InGaZnO4 in a low-density amorphous state at 5.53 g/cm³, mean spectrum of 32 random O atoms, no defects present, broadening width 1 eV, energy scale anchored to the peak measured in ZnO by r2SCAN with a full core hole (remark: such values missed their lab check; a learned potential made the glass) -> E_onset (O K-edge, σ = 0.25 Mb) 531.90 eV, absorption-weighted mean photon energy ⟨E⟩ at the O K edge from 528 to 548 eV 538.53 eV, O K-edge NEXAFS peak energy (sole peak) 534.0 eV